SevenNet-l3i5 (machine-learned potential) predicts that Mo substituting for Ti in B2 TiRu (Pm-3m) (1 in 16) has a substitution energy E$_{sub}$ of 1.99 eV.
DFT-r2SCAN gives the (010) surface of Mg2ZnSi (Amm2) (7.8 Å film) an average nearest-neighbor distance of 2.549 Å, a geometric slab thickness excluding atomic radii of 6.149 Å and a shortest nearest-neighbor distance of 2.390 Å.
PET-OMat-S (machine-learned potential) predicts that the lanthanum rhodium aluminum germanide La$_{3}$RhAl$_{3}$Ge$_{2}$ (P$\bar{6}$2m) has a C44 of 67.40 GPa, a Poisson's ratio ν$_{H}$ in the Hill approximation of 0.290, an isotropic aggregate V$_{P}$ of 4.451 km/s, a transverse acoustic velocity v$_{T}$ in polycrystalline form of 2.421 km/s and a Debye temperature from elastic wave velocities of 284.2 K.
DSH predicts that chalcopyrite copper gallium diselenide has a calculated largest energy gap near the Fermi level of 1.898 eV and a calculated energy gap between occupied and unoccupied states of 1.898 eV. In experiments on it, the band gap is 1.7 eV (chalcopyrite, 298 K).
DFT-r2SCAN gives Sc3RuAg2 (P4/mmm) a lattice parameter a of 3.277 Å, a unit-cell parameter c of 10.42 Å, a density of 6.702 g/cm³, an average nearest-neighbor distance of 2.862 Å and a shortest nearest-neighbor distance of 2.772 Å.
DFT-HSE06 gives Mo-site Ta (site 1 of 2) in strontium calcium molybdenum oxide SrCaMo$_{2}$O$_{8}$ (I$\bar{4}$m2) (1 in 8) a calculated largest energy gap near the Fermi level of 4.382 eV, a calculated energy gap between occupied and unoccupied states of 0.859 eV, a total magnetic moment per cell of 1 μ_B and a maximum spin magnetic moment on a single atom of 0.255 μ_B.
HISS+SOC gives the GaInCu$_{2}$Se$_{2}$Te$_{2}$(100) surface (C2) (14.7 Å film) a CBM depth below vacuum of 3.59 eV.
DFT-HSE06 predicts that CmCd3O4 (Pm-3m) (remark: doubtful) has a calculated band gap E$_{g}$ of 0.00 eV.
DFT-HSE06 predicts that the (11$\bar{2}$0) surface of calcium ruthenium oxide CaRu$_{2}$O$_{6}$ (P$\bar{3}$1m) (10.4 Å film) has an E$_{vac}$ − E$_{VBM}$ of 5.49 eV.
DFT-r2SCAN predicts that a (100) film of ZrPd2Cu (about 8 Å thick ({110} on the underlying tetragonal axes)) has an electron work function of 4.17 eV.
HSE03 predicts that Cd-site Ge in orthorhombic cadmium stannate (12.5% Ge) has a calculated largest energy gap near the Fermi level of 1.228 eV and a calculated energy gap between occupied and unoccupied states of 1.228 eV.
HSE12s predicts that copper cadmium germanium sulfide (I$\bar{4}$2m) has a calculated smallest direct gap of 1.848 eV. When Cu2CdGeS4 (wurtz-stannite, Pmn21) is measured, the band gap is 2.0 eV (300 K, average or recommended value).
PBEsol+SOC predicts that the (110) surface of Fe2GeSi (P4/mmm) (3.9 Å film) has an electron work function of 4.76 eV.
DFT-PBEsol predicts that a thin (010)-oriented layer of intermetallic Mn$_{3}$Fe$_{2}$Co (about 8 Å thick (on the ordered crystal's own axes)) (remark: doubtful) has an average DOS within approximately ±0.2 eV of the Fermi level of 1.350 states/eV per atom, a degree of spin polarisation around E$_{F}$ of 13.67 % and a maximum spin magnetic moment on a single atom of 3.068 μ_B.
DFT-HSE06 gives Cr$_{4}$Mo$_{2}$NbZrC$_{4}$ (I4mm) an isotropic aggregate V$_{P}$ of 8.094 km/s, a transverse acoustic velocity v$_{T}$ in polycrystalline form of 4.646 km/s and a Debye temperature from elastic wave velocities of 685.3 K.
DFT-PBEsol gives the barium niobium oxide BaNb$_{7}$O$_{9}$ (P4/mmm) an average DOS within approximately ±0.4 eV of the Fermi level of 0.286 states/eV per atom.
DFT-r2SCAN predicts that Y-site Lu (next to 3 P and 3 Te) in Y$_{8}$P$_{3}$Te$_{4}$Se (R$\bar{3}$m) (1 in 16) has a lattice parameter a of 8.266 Å, a unit-cell parameter c of 21.11 Å, a mean dopant-site bond length (CN = 6) of 2.938 Å and a relative change in mean atomic volume of -0.449 %.
DFT-r2SCAN gives a neutral Ag antisite on the Al site (site 4 of 4) in intermetallic AgGa$_{2}$Al$_{5}$ (C2/m) (32-atom cell) a mean outward displacement of first-shell atoms from the defect site of 0.009 Å and a maximum change in position of a host atom of 0.045 Å.
SevenNet-0 (machine-learned potential) gives Mg-site Al in intermetallic MgZrCo$_{4}$ (F$\bar{4}$3m) (1 in 4) a substitution energy E$_{sub}$ of -0.79 eV.
MS0 predicts that CmCl$_{3}$ (P6$_{3}$/m) has a formation enthalpy of -2.29 eV/atom.
DFT-HSE06 gives intermetallic RhPt$_{2}$Al$_{3}$ (P4/mmm) an average DOS within approximately ±0.2 eV of the Fermi level of 0.285 states/eV per atom.
HSE03 gives intermetallic Nb$_{2}$VRu$_{6}$Zn$_{3}$ (Immm) a calculated band gap E$_{g}$ of 0.00 eV.
DFT (LDA) predicts that Mo$_{6}$Ti$_{2}$CN$_{3}$ (C2) has an average DOS within approximately ±0.4 eV of the Fermi level of 0.483 states/eV per atom.
PBEsol+U predicts that Cu-site Ti in 3R-copper aluminum oxide (1 in 13) has a total magnetic moment per cell of 3 μ_B and a maximum spin magnetic moment on a single atom of 1.944 μ_B.
MACE-MPA-0 (machine-learned potential) gives a neutral Mg-on-Zn antisite (site 1 of 2) in MgCd4Zn2Te7 (Imm2) (28-atom cell, from the pure elements) a formation energy of -0.80 eV.
PET-OMAD-S (machine-learned potential) predicts that a neutral C vacancy (site 2 of 3) in NbSi4C5 (I-4m2) (50-atom cell, from the pure elements) (remark: doubtful: the cells may differ in a second way, such as a distortion that only some of them made, so their differences needn't come from the stated change) has a formation energy of 3.45 eV.
DFT-r2SCAN gives the (100) surface of hafnium nickel silicide HfNiSi$_{3}$ (Cmmm) (3.9 Å film) an average nearest-neighbor distance of 2.383 Å, a geometric slab thickness excluding atomic radii of 2.921 Å and a shortest nearest-neighbor distance of 2.279 Å.
r2SCAN+SOC gives the (100) surface of platinum telluride PtTe$_{5}$ (P2/m) (15.3 Å film) (remark: doubtful) an average DOS within approximately ±0.2 eV of the Fermi level of 0.434 states/eV per atom.
HSE12s predicts that the intermetallic Cr$_{2}$Rh$_{3}$Zn(101) surface (P4/mmm) (5.7 Å film) (remark: doubtful: it includes the strain energy of another functional's geometry) has a surface energy σ of 1.85 J m-2.
r2SCAN+rVV10 gives intermetallic ZnInSn (F$\bar{4}$3m) a formation enthalpy of 0.07 eV/atom.
HISS gives the intermetallic CoAuIn$_{3}$(11$\bar{2}$0) surface (P3m1) (4.5 Å film) a calculated band gap E$_{g}$ of 0.00 eV.
DFT-PBEsol gives the (111) surface of tantalum cobalt boride Ta$_{2}$Co$_{6}$B (Fm$\bar{3}$m) (4.2 Å film) an average DOS within approximately ±0.2 eV of the Fermi level of 0.927 states/eV per atom, a degree of spin polarisation around E$_{F}$ of -54.50 % and a maximum spin magnetic moment on a single atom of 0.615 μ_B.